Simulation summary

When interstitial Sb in Ti2N (P42/mnm) is calculated with PBEsol on r2SCAN geometries (remark: not checked against measurements), the solution energy (against bulk Sb) is 5.65 eV.
When Ga on C's site in HfC (Fm-3m) is calculated with optB86b-vdW on r2SCAN geometries (remark: not checked against measurements), the solution energy (against bulk Ga and diamond) is 3.84 eV.
When a Snᵢ center in hexagonal tantalum nitride (TaN) (P6̄2m) is calculated with r2SCAN (remark: not checked against measurements; may not be converged with the cell's size; it pushes an atom of N off its site), the solution energy (against bulk Sn) is 11.65 eV.
When a Pt_W center in hexagonal tungsten carbide (WC) (P6̄m2) (Δμi ≤ 0 and vacancy E_f ≥ 0 as the only bounds on the rich limits, no limits from other compounds) is calculated with optB86b-vdW on r2SCAN geometries (remark: not checked against measurements), the solution energy (W-rich, Pt from bulk Pt) is 3.32 eV and the solution energy (C-rich, Pt from bulk Pt) is 2.83 eV.
When an Y_Ta center in tetragonal Ta₄N₅ (I4/m) (Δμi ≤ 0 and vacancy E_f ≥ 0 as the only bounds on the rich limits, no limits from other compounds) is calculated with optB86b-vdW on r2SCAN geometries (remark: not checked against measurements), the solution energy (Ta-rich, Y from bulk Y) is -0.29 eV and the solution energy (N-rich, Y from bulk Y) is -2.85 eV.
When an Auᵢ center in hexagonal vanadium aluminum carbide (V₂AlC) (P6₃/mmc) is calculated with PBEsol on r2SCAN geometries (remark: not checked against measurements), the solution energy (against bulk Au) is 2.95 eV.
When an added Ru atom in a-WO₃ (charge state q = +4, electron chemical potential at midgap, average over the cells' most stable sites) is calculated with DD-PBE0 on r2SCAN geometries (remark: not checked against measurements; a learned potential made the glass; the glass settled further in some cells), the solution energy (against a free Ru atom) is -8.07 eV.
When Na on Rh's site in RhAl (Pm-3m) is calculated with optB86b-vdW on r2SCAN geometries (remark: not checked against measurements), the solution energy (against bulk Na and bulk Rh) is 3.64 eV.
When an added Ru atom in a-TiSi₂O₆ (charge state q = +3, electron chemical potential at midgap, average over the cells' most stable sites) is calculated with PBEsol on r2SCAN geometries (remark: not checked against measurements; a learned potential made the glass), the solution energy (against bulk Ru) is 3.78 eV and the solution energy (against a free Ru atom) is -3.98 eV.
We ran optB86b-vdW on r2SCAN geometries on a Rh_W center in cubic tungsten (W) (Pm3̄n) (most favorable crystallographically distinct site) (remark: not checked against measurements) and found that its solution energy (against bulk Rh) is -0.11 eV.
When a Ta_Pt center in cubic platinum dialuminide (PtAl₂) (Fm3̄m) (Δμi ≤ 0 and vacancy E_f ≥ 0 as the only bounds on the rich limits, no limits from other compounds) is calculated with PBEsol on r2SCAN geometries (remark: not checked against measurements), the solution energy (Pt-rich, Ta from bulk Ta) is 5.03 eV and the solution energy (Al-rich, Ta from bulk Ta) is 2.43 eV.
We ran RPBE on r2SCAN geometries on an Y_Nb center in tetragonal niobium trialuminide (NbAl₃) (I4/mmm) (remark: not checked against measurements) and found that its solution energy (against bulk Y and bulk Nb) is 1.23 eV.
We ran PBEsol on r2SCAN geometries on a Hf_Si center in orthorhombic rhodium silicide (RhSi) (Pnma) (Δμi ≤ 0 and vacancy E_f ≥ 0 as the only bounds on the rich limits, no limits from other compounds) (remark: not checked against measurements) and found that its solution energy (Rh-rich, Hf from bulk Hf) is -0.22 eV and its solution energy (Si-rich, Hf from bulk Hf) is 1.55 eV.
We ran r2SCAN+rVV10 on rescaled r2SCAN geometries on a Cᵢ center in tetragonal ruthenium dioxide (RuO₂) (P4₂/mnm) (most stable site, C taken from diamond) (remark: not checked against measurements; run without spin, though r2SCAN would give the crystal moments) and found that its solution energy (without zero-point energy) is 2.66 eV.
When interstitial Zn in Mo2C (Pbcn) is calculated with PBEsol on r2SCAN geometries (remark: not checked against measurements), the solution energy (against bulk Zn) is 4.37 eV.
We ran DD-PBE0 on r2SCAN geometries on an extra Al atom in amorphous Hf2Si2O5N2 (charge +3, Fermi level at mid-gap, mean over cells' lowest sites) (remark: not checked against measurements; a learned potential made the glass) and found that its solution energy (against a free Al atom) is -5.78 eV.
When an added Rh atom in a-AlN (charge state 0, averaged over the lowest-energy site in each cell) is calculated with r2SCAN (remark: not checked against measurements; a learned potential made the glass), the solution energy (against bulk Rh) is 1.69 eV and the solution energy (against a free Rh atom) is -3.71 eV.
We ran rev-vdW-DF2 on r2SCAN+rVV10 geometries on one N2 molecule in Nb₂O₅ in the amorphous state (min.-energy site, 1 cell, d(center–nearest atom) = 2.4 Å in pristine glass, min. contact d(N···O) = 2.61 Å) (remark: not checked against measurements; a learned potential made the glass) and found that its solution energy (from the free gas, negative if bound) is 0.10 eV.
When a Mg_Ni center in trigonal Al₃Ni₂ (P3̄m1) is calculated with PBEsol on r2SCAN geometries (remark: not checked against measurements), the solution energy (against bulk Mg and bulk Ni) is 2.69 eV.
When one CO molecule in GeSe₂ in the amorphous state (min.-energy site, 1 cell, d(center–nearest atom) = 3.41 Å in pristine glass, min. contact d(C···Se) = 3.16 Å) is calculated with PBE0-D3(BJ) on r2SCAN+rVV10 geometries (remark: not checked against measurements; a learned potential made the glass), the solution energy (from the free gas, negative if bound) is -0.34 eV.
We ran r2SCAN+rVV10 on r2SCAN geometries on an extra Ru atom in amorphous As2Se3 (charge +2, Fermi level at mid-gap, mean over cells' lowest sites) (remark: not checked against measurements; a learned potential made the glass; the guest binds to a flaw of the glass in some cells) and found that its solution energy (against bulk Ru) is 0.66 eV and its solution energy (against a free Ru atom) is -6.01 eV.
We ran r2SCAN+rVV10 on rescaled r2SCAN geometries on the V_Zr–C complex in hexagonal zirconium diboride (ZrB₂) (P6/mmm) (C with 3 B neighbours, host B displaced off lattice sites, vacancy formation included, C from CH₄ releasing H₂, removed Zr referenced to the pure element) (remark: not checked against measurements) and found that its solution energy (without zero-point energy) is 9.96 eV and its solution energy (with zero-point energy from r2SCAN) is 9.40 eV.
We ran r2SCAN+rVV10 on rescaled r2SCAN geometries on the V_Mo–F complex in orthorhombic molybdenum mononitride (MoN) (Pnma) (F at Mo vacancy, 2 Mo and 3 N neighbours, host N displaced off lattice sites, vacancy formation included, F₂ gas and elemental Mo references) (remark: not checked against measurements; the defect's cell may have distorted, which slightly raises its energy) and found that its solution energy (without zero-point energy) is 0.55 eV and its solution energy (with zero-point energy from r2SCAN) is 0.59 eV.
When one He atom in Hf₂Si₂O₅N₂ in the amorphous state (min.-energy site, 1 cell, d(center–nearest atom) = 2.6 Å in pristine glass, min. contact d(He···O) = 2.64 Å) is calculated with r2SCAN on r2SCAN+rVV10 geometries (remark: not checked against measurements; a learned potential made the glass), the solution energy (from the free gas, negative if bound) is 0.07 eV.